Calculated properties

r2SCAN meta-GGA predicts that an NbOI2-type monolayer of TaOF2 (relaxed from a polar start) (remark: not checked against measurements; it has no polar well) has a lattice constant along the metal-oxygen chain axis of 3.829 Å, a lattice constant along the halogen-bridged axis of 5.887 Å, a thickness between its outer atomic planes of 3.19 Å and a metal dimerization (long minus short metal-metal distance across the halogen bridges) of 0.542 Å.